1. NiV2O6 (space group P21/c): HSE06, on the structure from r2SCAN+U, of the electrons alone, at long wavelengths refractive index 2.430, birefringence 0.389
2. LaLuWB6 (space group Pbam): DFT (r2SCAN) computed band gap 0.00 eV
3. LiIn3GaP3TeS (space group C2, monoclinic): r2SCAN+rVV10 net moment 0.00 μB/atom
4. BiSnTe (space group P4/nmm, tetragonal): r2SCAN+rVV10 volume 32.0 Å³/atom
5. GeBr2 (space group R-3m): r2SCAN+D4 with the gap of HSE06, with independent particles film's extinction coefficient k at 248 nm 1.76, film's refractive index n at 248 nm 3.25
6. In5As3P2 (space group C2, monoclinic): r2SCAN+rVV10 shear modulus 31 GPa, Young's modulus 79 GPa
7. NaSbSeS (space group Cc, monoclinic): hybrid DFT (HSE06) computed band gap 1.66 eV
8. RuVO4 (space group Cmmm, orthorhombic): DFT (r2SCAN) width of the hyperbolic range of photon energy 0.00 eV, chroma C* 10, lightness L* 55, redness a* -8, yellowness b* -6, least plasma energy over polarisations 3.09 eV